{"compound": "rhombohedral ZrNb2CrFe4", "space_group": "R3m", "method": "r2SCAN", "largest atomic moment [μB]": 2.45, "magnetisation [T]": 0.00, "size of the spin polarisation at Fermi level [%]": 0.00, "lead of parallel spins over the best other order [meV per magnetic atom]": -63.4}
{"compound": "tetragonal Ti6CuGa", "space_group": "P-4m2", "method": "r2SCAN", "remark": "the magnetic order is undecided", "net moment [μB per atom]": 0.02}
{"compound": "AgZn5C3", "space_group": "Pc", "method": "r2SCAN", "energy of formation [eV per atom]": 0.01}
{"compound": "tetragonal ScNi4Si2", "space_group": "P4_2/mnm", "system": "(310) facet, non-spin-polarized", "method": "r2SCAN", "work function [eV]": 4.38}
{"compound": "orthorhombic Co2Rh3Ge3", "space_group": "Pbam", "method": "r2SCAN", "net moment [μB per atom]": 0.00}
{"compound": "monoclinic V2CoRuGeAs", "space_group": "P2_1/m", "method": "r2SCAN", "largest atomic moment [μB]": 1.75, "magnetisation [T]": 0.00, "size of the spin polarisation at Fermi level [%]": 0.00, "lead of parallel spins over the best other order [meV per magnetic atom]": -87}
{"compound": "monoclinic NaAlTe2", "space_group": "C2/c", "method": "r2SCAN", "volume [Å³ per atom]": 31.4}
{"compound": "FeInAsO", "space_group": "P4/nmm", "method": "r2SCAN", "volume [Å³ per atom]": 15.8}